Simulation summary

the gas-phase dissociative ionization e⁻ + SnCl2(NHMe2) → SnCl2 + HNMe2⁺ + 2 e⁻ by r2SCAN-D4//ωB97X-D3(BJ) (remark: not checked against measurements) -> E_th (thermochemical, 0 K) 9.12 eV
HfF4(100) with one added HfF4 unit, reaction Hf* + 4 F* + 3 Hhfac(g) → HfF(hfac)3(g) + 3 HF(g) at the added Hf atom (originally bonded to 6 F), 1.52 nm² cell by ωB97M-V//r2SCAN+rVV10 (remark: r2SCAN+rVV10 missed its lab check on which materials etch) -> energy change of the overall reaction per etched atom 1.40 eV
melt-quenched amorphous InGaZnO4 (quench rate 270 K/ps), O atom (bonded to 3 In and 1 Zn; 2.76 Å from the defect) at interstitial H (charge -1; as H on metal; nearest metals Zn at 1.6 Å, In at 1.9 Å, Zn at 2.9 Å, In at 3.1 Å and Ga at 3.2 Å) by DFT (r2SCAN) (remark: not checked against measurements; a learned potential made the glass; usually not the lowest form at this charge; without the cell's charged background, about 0.2 eV higher per unit of positive charge; with the core hole its sign may differ) -> O 1s binding energy shift in the initial-state approximation, relative to the O mean in the pristine film 0.11 eV, O 1s BE shift (initial state only, same atom, defective minus pristine) -0.27 eV
ZnEt2 adsorbed on bare Si0.5Ge0.5(100), with buckled dimers (p(2×2)), coverage 0.82 per nm², intact by RPBE-D3//r2SCAN+rVV10 (remark: the same calculation in r2SCAN+rVV10 missed its lab check; one random arrangement of the alloy; at best metastable, as a reacted form is lower in r2SCAN+rVV10) -> ΔE_ads (negative means binding) -0.64 eV